First-principles data

Formula; Symmetry; Case; Theory; Remark; Result
GaRuBa2O6; No. 225; -; HSE; not the ground state; lowest ω_opt(Γ) (< 0 if imaginary) 132.7 cm-1
ordered Mg0.25Cd0.75S; No. 160; -3% biaxial strain parallel to (10-10); GGA-PBEsol; -; lowest ω_opt(Γ) (< 0 if imaginary) 29.71 cm-1
Pb3SeTe2; Immm; -; HSE; -; lowest ω_opt(Γ) (< 0 if imaginary) -48.92 cm-1
hexagonal MoSi2; -; -1.2% biaxial strain parallel to (10-10); PET-OMat-S+D3(BJ) (machine-learned potential); -; lowest ω_opt(Γ) (< 0 if imaginary) 187.4 cm-1
Ir2Ru4MoW; No. 38; -; GGA-PBEsol; -; "lowest ω_opt(Γ) (< 0 if imaginary) 110.8 cm-1; electron-phonon coupling parameter 0.316; conduction-electron mean free path at 300 K 9.284 nm"
ordered In0.75Al0.25P; No. 121; fixed In3AlAs4 cell; r²SCAN; -; lowest ω_opt(Γ) (< 0 if imaginary) 82.03 cm-1
NiAlGe; F-43m; at 4 GPa; HSE; -; lowest ω_opt(Γ) (< 0 if imaginary) 224.4 cm-1
ZnPtNiMg; No. 216; -; GGA-PBEsol; -; lowest ω_opt(Γ) (< 0 if imaginary) 133.2 cm-1
AuGeTe4; No. 12; (010) plane strained biaxially by +2.4%, remaining dimensions unchanged; r²SCAN; -; lowest ω_opt(Γ) (< 0 if imaginary) -64.33 cm-1
CrNb6; No. 12; uniaxial [100] strain of +0.5%; SevenNet-l3i5 (machine-learned potential); -; lowest ω_opt(Γ) (< 0 if imaginary) 84.54 cm-1
CuAg2SbTe4; No. 121; uniaxial [100] strain of +1%; r²SCAN; -; lowest ω_opt(Γ) (< 0 if imaginary) 36.92 cm-1
Zn2Au8ScHf; No. 2; -; GGA-PBEsol; -; lowest ω_opt(Γ) (< 0 if imaginary) 41.93 cm-1